Calculated properties

Calculations on B2 MgLa (Pm-3m) (-2% (001) biaxial strain) with PBE+D3(BJ) yield an electronic density of states near the Fermi level (within about 0.2 eV) of 0.991 states/eV per atom, an average v_F of 3.842 10⁵ m/s, an E(ε) − E(0) of 3.507 meV atom⁻¹ and an avg. in-plane stress (+ = tension) of -0.915 GPa. Calculations on AuAlTe2 (P3m1) (-3.6% biaxial strain in the (0001) plane, other dimensions held) with optB88-vdW yield an electronic density of states near the Fermi level (within about 0.2 eV) of 0.271 states/eV per atom, an average v_F of 2.917 10⁵ m/s, an E(ε) − E(0) of 23.38 meV atom⁻¹ and an avg. in-plane stress (+ = tension) of -3.349 GPa. With LAK, we obtain for FeCo2NiB2 (Cm) (+2% biaxial strain in the (010) plane) (remark: doubtful: the average over energy may be far from the value at the Fermi level itself, and can even change the other way) an electronic density of states near the Fermi level (within about 0.2 eV) of 0.532 states/eV per atom. With r2SCAN+rVV10, we obtain for ZrTaTe4 (P-3m1) (-0.75% uniaxial strain along [11-20]) an electronic density of states near the Fermi level (within about 0.2 eV) of 0.512 states/eV per atom.